Computed values

With DFT-HSE06, we obtain for Li3Sb [Fm-3m] a calculated largest energy gap near the Fermi level of 1.294 eV and a calculated E_gap (HOMO-LUMO) of 1.294 eV. In experiments on it, the band gap is 1.25 eV (β).

Calculations on the N_O defect in tetragonal rutile tin(IV) oxide (substitution level 1/16) with PBE0@PBE yield a calculated largest energy gap near the Fermi level of 3.466 eV, a calculated E_gap (HOMO-LUMO) of 3.466 eV, a net magnetic moment of the simulation cell (spin only) of 1 μB and a largest single-site spin moment (m_max) of 0.308 μB. In the lab, undoped SnO2 (tetragonal, P42/mnm) shows a band gap of 3.6 eV.

With HSE06@PBE, we obtain for the neutral Siᵢ defect in CdZnSi₂O₆ [R3] (40 atoms per supercell) a calculated largest energy gap near the Fermi level of 1.890 eV and a calculated E_gap (HOMO-LUMO) of 1.474 eV.

With PBE0, we obtain for Na2Li2TeSe [R3m] a calculated largest energy gap near the Fermi level of 3.653 eV and a calculated E_gap (HOMO-LUMO) of 3.653 eV.